amorphous SiO2 with 4.1 OH per nm², reaction Ru(PhEt)(Et-chd) → Ru(PhEt)* + Et-chd (Ru(PhEt)(Et-chd) = (1-ethyl-1,4-cyclohexadiene)(ethylbenzene)ruthenium) at a full inhibitor layer of acetic acid (bound by AcOH + OH* → C2H3O2* + H2O; 3.4 per nm²), 1.45 nm² cell, gas at 10 Pa by transition-state theory on HSE06-D3(BJ)//r²SCAN+rVV10 (remark: not checked against measurements; from a constrained structure, not a true saddle; one patch of a glass that a learned potential made; the constraint may raise the top; the slab has a lower form; the true top may be higher; with estimated vibrations) -> log10 of the net turnover frequency in s⁻¹ at 150 °C, neglecting competing reactions -28.9, log10 of the net turnover frequency in s⁻¹ at 250 °C, neglecting competing reactions -23.8, log10 of the net turnover frequency in s⁻¹ at 350 °C, neglecting competing reactions -20.3